DFT results

clean ruthenium (0001) surface, reaction Si(OH)(OtBu)3 → Si(OH)(OtBu)2* + OtBu* (Si(OH)(OtBu)3 = tris(tert-butoxy)(hydroxy)silane), 10 Pa gas pressure, 1.01 nm² cell by transition-state theory on r2SCAN+rVV10 (remark: this method missed its lab check on sticking probabilities; crowded by its periodic images) -> log10 of the prefactor of the reaction from the adsorbed state in s⁻¹ (250 °C) 10.3, log10 of the rate constant of the reaction from the adsorbed state in s⁻¹ (250 °C) 8.0
Os lattice-matched in-plane to an Hf(0001) substrate by PBEsol (remark: the same calculation in r2SCAN+rVV10 missed its lab check on wetting) -> energy per atom to add monolayer 1 from the unstrained bulk metal (negative if it wets) 0.77 eV, energy per atom to add monolayer 2 from the unstrained bulk metal 1.83 eV, energy per atom to add monolayer 3 from the unstrained bulk metal 0.96 eV, change in surface energy from the first monolayer, against the bulk metal 1.42 J/m², binding energy per atom of the first monolayer against free atoms (positive if bound) 8.69 eV, energy per atom to bury the first monolayer under the substrate's top layer -0.64 eV
NH$_{2}$/NH-terminated amorphous Si$_{3}$N$_{4}$ (4.3 NH$_{2}$/nm², 4.3 NH/nm²), reaction [C5H7O2]* + Ru(dmpd)2 → dmpd* + [C5H7O2]Ru(dmpd) (Ru(dmpd)2 = bis(2,4-dimethylpentadienyl)ruthenium) at a full inhibitor layer of acetylacetone (enol) (bound by Hacac + NH2* → C5H7O2* + NH3; 3.4 per nm²), 10 Pa gas pressure, 1.16 nm² cell by transition-state theory on HSE06-D3(BJ)//r2SCAN+rVV10 (remark: not checked against measurements; from a constrained structure, not a true saddle; its edge-sharing tetrahedra may be unusually reactive; one patch of a glass that a learned potential made; the slab has a lower form; with estimated vibrations) -> Arrhenius activation energy of the reaction from the adsorbed state (250 °C) 8.14 eV, log10 of the rate constant of the reaction from the adsorbed state in s⁻¹ (250 °C) -65.5, log10 of the reaction probability per collision (250 °C) -78.6
nitrogen-doped polar orthorhombic HfO$_{2}$ (space group Pca2_1), N on 3.12% of anion sites, compensating V_O on 1.56% of O sites, σ = 0, Hf$_{32}$O$_{61}$N$_{2}$ simulation cell, monodomain, direction 1 = longest axis, direction 3 = +P defined from the fluorite structure by r2SCAN (remark: not checked against measurements) -> piezoelectric constant d33 -1.0 pm/V, piezoelectric constant d31 -3.1 pm/V, piezoelectric constant d32 -1.7 pm/V, piezoelectric constant d15 -2.5 pm/V, piezoelectric constant d24 6.7 pm/V, piezoelectric constant d33,f of a clamped film (along c) -2.35 pm/V